formula & case & theory & remark & energy of reaction with all species adsorbed separately [eV] \\
\hline
the reaction AlH3Br* + MoO2Br* → MoHO2Br* + AlH2Br* on Mo(110) & - & rev-vdW-DF2 & this method puts whole depositions too far uphill; a bond is so stretched that an adsorbate may be little more than its pieces & 0.02 \\
the reaction Ru(acac)* + O* → Ru* + CH3C(O)2CHC(CH3)O* on Ru(10-11) & acac: acetylacetonate & RPBE//rev-vdW-DF2 & this method puts whole depositions too far uphill; close to its periodic image, so may depend on the cell's size & 0.82 \\